First-principles data

With r2SCAN+rVV10, we obtain for Sr$_{4}$As in Pm$\bar{3}$m an As 4s orbital occupancy per atom of 1.9, a mean energy of the filled arsenic 4s states measured from the Fermi level of -10.38 eV, an As 4p orbital occupancy per atom of 5.0 and a mean energy of the filled arsenic 4p states measured from the Fermi level of -2.33 eV.
Calculations on ordered Hf$_{0.5}$Ti$_{0.5}$CuSi$_{2}$ in P4mm with r2SCAN meta-GGA yield a Si 3p orbital occupancy per atom of 2.9 and a mean energy of the filled silicon 3p states measured from the Fermi level of -3.57 eV.
Calculations on La$_{3}$Ge$_{3}$Si$_{2}$ in Cmcm with r2SCAN meta-GGA yield a Ge 4p orbital occupancy per atom of 2.7, a mean energy of the filled germanium 4p states measured from the Fermi level of -3.11 eV, a Si 3p orbital occupancy per atom of 2.7 and a mean energy of the filled silicon 3p states measured from the Fermi level of -3.29 eV.
With r2SCAN meta-GGA, we obtain for SrYbAl3O7 in Cmm2 an Yb 5d orbital occupancy per atom of 1.1, a centre of gravity of the occupied Yb 5d states with respect to the top of the valence band of -2.43 eV, an Yb 4f orbital occupancy per atom of 13.1, a centre of gravity of the occupied Yb 4f states with respect to the top of the valence band of -1.19 eV, an Al 3p orbital occupancy per atom of 0.7 and a centre of gravity of the occupied Al 3p states with respect to the top of the valence band of -3.02 eV.
Calculations on Cs$_{2}$K$_{2}$HgAs$_{2}$ in R$\bar{3}$m with r2SCAN+rVV10 yield an As 4s orbital occupancy per atom of 1.8, a centre of gravity of the occupied As 4s states with respect to the top of the valence band of -9.46 eV, an As 4p orbital occupancy per atom of 4.6 and a centre of gravity of the occupied As 4p states with respect to the top of the valence band of -0.92 eV.
Calculations on C22H24O2 in P-1 with r2SCAN+rVV10 yield a C 2p orbital occupancy per atom of 2.9, a centre of gravity of the occupied C 2p states with respect to the top of the valence band of -4.24 eV, a H 1s orbital occupancy per atom of 0.8, a centre of gravity of the occupied H 1s states with respect to the top of the valence band of -5.04 eV, an O 2p orbital occupancy per atom of 4.6 and a centre of gravity of the occupied O 2p states with respect to the top of the valence band of -2.80 eV.
With r2SCAN meta-GGA, we obtain for Ca2MnPd3Sb4 in P-4m2 a Sb 5p orbital occupancy per atom of 3.9 and a mean energy of the filled antimony 5p states measured from the Fermi level of -3.34 eV.
With r2SCAN meta-GGA, we obtain for Ta$_{2}$FeNiSn$_{2}$ in I$\bar{4}$2d a Sn 5s orbital occupancy per atom of 1.3, a centre of gravity of the occupied Sn 5s states with respect to the top of the valence band of -8.03 eV, a Sn 5p orbital occupancy per atom of 3.1 and a centre of gravity of the occupied Sn 5p states with respect to the top of the valence band of -3.04 eV.